[DFT-HSE06] ordered Zr0.75Ti0.25O2(010) surface in Cmmm, 10.2 Å film: mean nearest-neighbour distance = 1.981 angstrom, height difference between the highest and lowest nuclei in the film = 9.260 angstrom, separation of the closest pair of atoms = 1.784 angstrom